{"compound": "HfZrSe3", "space_group": "R-3", "method": "SG4", "remark": "doubtful: it includes the strain energy of another functional's geometry", "enthalpy of mixing ΔH_mix from the R3̄ end members Hf₂Se₃ and Zr₂Se₃ [meV atom⁻¹]": 1.820}